Computed values

the Σ9 (114)[1-10] symmetric tilt grain boundary in fcc Cu, pulled along its normal at 0 K with the lateral lattice held, 54-site bicrystal 2.5 Å across at its narrowest with boundaries 12 Å apart, 450 eV cutoff, strain counted from the clean bicrystal's length, tension positive by GGA-PBEsol (remark: a lower structure of the boundary may exist; the cell's two boundaries interact; not fully relaxed; a rearranged structure's, as it has already given way in part) -> normal stress (at 18% strain) 11.9 GPa
the Σ9 (221)[1-10] symmetric tilt grain boundary in fcc Ir, pulled along its normal at 0 K with the lateral lattice held, 76-site bicrystal 5.4 Å across at its narrowest with boundaries 13 Å apart, 450 eV cutoff, strain counted from the clean bicrystal's length, tension positive by r²SCAN (remark: not fully relaxed) -> normal stress (at 9.75% strain) 22.2 GPa, normal stress (at 10.5% strain) 22.0 GPa, normal stress (at 12% strain) 22.1 GPa